{"compound": "cobalt nickel silicide (CoNi3Si8)", "space_group": "R-3m, rhombohedral", "system": "+1.12% shear strain between [1-100] and [11-20]", "method": "LDA", "density of states within about 0.4 eV of the Fermi level [states/eV per atom]": 0.205, "energy relative to the unstrained cell [meV/atom]": 0.413, "shear stress [GPa]": 0.970}
{"compound": "NiAs-type CrTe", "space_group": "P63/mmc", "system": "no spin", "method": "r²SCAN", "density of states within about 0.4 eV of the Fermi level [states/eV per atom]": 0.997, "energy relative to the ferromagnetic start [meV per Cr atom]": 1439}
{"compound": "intermetallic Ni2AgIn", "space_group": "P-6m2, hexagonal", "system": "-1.5% biaxial strain in the (0001) plane", "method": "LDA", "density of states within about 0.4 eV of the Fermi level [states/eV per atom]": 0.737}
{"compound": "tantalum niobium molybdenum carbide (Ta2Nb3MoC6)", "space_group": "P3m1, trigonal", "system": "-3% biaxial strain in the (11-20) plane", "method": "r²SCAN", "density of states within about 0.4 eV of the Fermi level [states/eV per atom]": 0.344}